TiCl3/Ti5Si3(0001) with mixed Si/Ti termination by rev-vdW-DF2 (remark: the program warned about an electronic state) → minimum Ti(ads)-Ti(surf) bond distance 2.63 Å, shortest interfacial Ti–Si bond, adsorbate Ti to surface Si 2.79 Å, shortest interfacial Cl–Ti bond, adsorbate Cl to surface Ti 2.44 Å, Ti–Cl bond length in the adsorbate 2.43 Å